| Crystal | Symmetry | System | Theory | Remark | Result |
|---|---|---|---|---|---|
| 4H-SiC | P63mc | interstitial Mo, 4H polytype, charge 0 | r2SCAN | such values missed their lab check; the frozen core may make Si's shifts 10 to 20% too large | initial-state Si 2p binding-energy shift from the perfect crystal (mean over 3 atoms 2.2 Å from the defect's centre) 0.26 eV; initial-state Si 2p binding-energy shift from the perfect crystal (mean over 3 atoms 2.5 Å from the defect's centre) 0.18 eV; initial-state Si 2p binding-energy shift from the perfect crystal (mean over 3 atoms 3.7 Å from the defect's centre) -0.07 eV; initial-state Si 2p binding-energy shift from the perfect crystal (one atom 4.0 Å from the defect's centre) -0.19 eV |
| diamond cubic Si | Fd-3m | Pt on Si's site next to S on Si's site, charge +2 | r2SCAN | such values missed their lab check; one k-point can split like atoms by about 0.3 eV; the frozen core may make Si's shifts 10 to 20% too large | initial-state Si 2p binding-energy shift from the perfect crystal (mean over 3 atoms 2.9 Å from the defect's centre) 1.44 eV; initial-state Si 2p binding-energy shift from the perfect crystal (mean over 3 atoms 3.1 Å from the defect's centre) 0.84 eV; initial-state Si 2p binding-energy shift from the perfect crystal (mean over 2 atoms 3.9 Å from the defect's centre) 0.61 eV; initial-state Si 2p binding-energy shift from the perfect crystal (mean over 5 atoms 4.0 Å from the defect's centre) 0.57 eV; initial-state Si 2p binding-energy shift from the perfect crystal (mean over 3 atoms 4.7 Å from the defect's centre) 0.48 eV |